[ωB97M-V//ωB97X-D3(BJ)] CH2⁺ + H + 2e⁻ channel in electron ionization of gaseous CH3 (remark: not checked against measurements): thermochemical threshold energy at 0 K = 14.99 eV
[CCSD(T)//ωB97X-D3(BJ)] the gas-phase dissociative ionization e⁻ + B(NH3) → B + NH3⁺ + 2 e⁻ (remark: not checked against measurements; the neutral has a lower form): thermochemical threshold energy at 0 K = 10.62 eV
[ωB97M-V//ωB97X-D3(BJ)] gas-phase dissociative electron attachment e⁻ + SiMe2I → SiMe2 + I⁻ (remark: not checked against measurements): thermochemical threshold energy at 0 K = -0.77 eV
[PBE0-D3(BJ)//ωB97X-D3(BJ)] gas-phase dissociative ionization e⁻ + Si(vinyl)3 → Si(vinyl)2⁺ + C2H3 + 2 e⁻ (remark: not checked against measurements): thermochemical threshold energy at 0 K = 10.62 eV
[B2GP-PLYP-D3(BJ)//ωB97X-D3(BJ)] gas-phase GeCl3⁺ production via e⁻ + GeCl3(NSi2H6) → GeCl3⁺ + NSi2H6 + 2e⁻ (remark: not checked against measurements): thermochemical threshold energy at 0 K = 12.45 eV
[PBE0-D3(BJ)//ωB97X-D3(BJ)] gas-phase ion-pair formation e⁻ + Co(CO)(NO)(SMe2) → Co(NO)(SMe2)⁻ + CO⁺ + e⁻ (remark: not checked against measurements): thermochemical threshold energy at 0 K = 15.42 eV
[PBE0-D3(BJ)//ωB97X-D3(BJ)] dissociative electron capture by gaseous HNCO to give NCO + H⁻, parent molecule: isocyanic acid (remark: not checked against measurements): thermochemical threshold energy at 0 K = 4.07 eV
[ωB97M-V//ωB97X-D3(BJ)] the gas-phase dissociative ionization e⁻ + MoCp2F → MoCp2⁺ + F + 2 e⁻ (remark: not checked against measurements): thermochemical threshold energy at 0 K = 10.35 eV
[PBE0-D3(BJ)//ωB97X-D3(BJ)] gas-phase dissociative ionization e⁻ + AlCl3(py) → AlCl3 + pyridine⁺ + 2 e⁻, py: pyridine (remark: not checked against measurements): thermochemical threshold energy at 0 K = 10.71 eV
[r²SCAN-D4//ωB97X-D3(BJ)] F-loss channel forming XeF2⁻ in DEA to gaseous XeF3 (remark: not checked against measurements): thermochemical threshold energy at 0 K = -2.29 eV
[PBE0-D3(BJ)//ωB97X-D3(BJ)] dissociative electron capture by gaseous SnHBr3 to give SnBr3 + H⁻ (remark: not checked against measurements): thermochemical threshold energy at 0 K = 2.08 eV
[r²SCAN-D4//ωB97X-D3(BJ)] the gas-phase dissociative ionization e⁻ + Co(CO)(NO)(PF3) → Co(NO)(PF3) + CO⁺ + 2 e⁻ (remark: not checked against measurements): thermochemical threshold energy at 0 K = 15.88 eV
[ωB97M-V//ωB97X-D3(BJ)] capture of a free electron by vapor-phase Ni(PF3)3 with dissociation to Ni(PF3)2⁻ + PF3 (remark: not checked against measurements; the double hybrid and the other functionals disagree): thermochemical threshold energy at 0 K = 0.62 eV
[CCSD(T)//ωB97X-D3(BJ)] H-loss channel forming WF4⁻ in DEA to gaseous WHF4 (remark: not checked against measurements): thermochemical threshold energy at 0 K = 0.21 eV
[r²SCAN-D4//ωB97X-D3(BJ)] the gas-phase dissociative electron attachment e⁻ + Nb(NtBu)Cl2 → Nb(NtBu)Cl⁻ + Cl (remark: not checked against measurements; a ground state's spin is unsure): thermochemical threshold energy at 0 K = 3.56 eV
[r²SCAN-D4//ωB97X-D3(BJ)] gas-phase dissociative electron attachment e⁻ + Mg(OH)(OEt) → Mg(OH)⁻ + OEt (remark: not checked against measurements; a structure keeps a stray imaginary mode): thermochemical threshold energy at 0 K = 2.74 eV